Computed values

Formula; Symmetry; Case; Theory; Remark; Calculated smallest direct band-gap energy Eg,dir [eV]; experiment
B3 MgS; -; at the r2SCAN geometry; HSE; -; 4.53; -
orthorhombic SrSn₂Se₄; Fdd2, orthorhombic; at the r2SCAN+rVV10 geometry; PBEsol-1/2; it relaxed far from the starting structure; 1.72; -
trigonal Ba₅Ta₄O₁₅; P3̄m1, trigonal; -; HSE; -; 4.67; -
chalcopyrite CuGaSe₂; -; at the r2SCAN geometry; HISS; -; 1.82; band gap 1.68 eV (chalcopyrite)
Pb4V2O4(Se2O5)(SeO3)4; Fdd2; -; r²SCAN+rVV10; -; 2.49; -
tetragonal Sr₂CdGe₂OS₆; P4̄2₁m, tetragonal; -; r²SCANh; -; 3.69; band gap 3.62 eV (tetragonal)
orthorhombic K₄Nb₂S₁₁; Pca2₁, orthorhombic; at the r2SCAN+rVV10 geometry; HISS; -; 2.68; -
tetragonal BiCuOSe; P4/nmm, tetragonal; -; AM05; -; 0.38; -